DFT results

Within PBEsol, YNiZn4 in P-6m2 is found to have a DOS within ~0.2 eV of EF of 0.549 states/eV per atom, a shear modulus (VRH average) of 55.74 GPa, a modulus of elasticity (Hill average) of 142.5 GPa, an elastic stiffness coefficient c11 of 172.7 GPa, an elastic stiffness coefficient c12 of 72.36 GPa and an elastic stiffness coefficient c13 of 67.18 GPa.

Ga4Bi3As in R3m was studied in TASK, where its DOS within ~0.2 eV of EF equals 0.046 states/eV per atom.

Nb in Fddd was studied in HISS, where its DOS within ~0.2 eV of EF equals 0.855 states/eV per atom and its mean Fermi velocity ⟨vF⟩ equals 6.480 10⁵ m/s.

TaCr2 in Fd-3m (biaxially strained by +0.75% in the (111) plane) was studied in PBEsol, where its DOS within ~0.2 eV of EF equals 1.013 states/eV per atom, its energy relative to the unstrained structure equals 1.695 meV/atom and its average in-plane normal stress (+ tensile, − compressive) equals 2.716 GPa.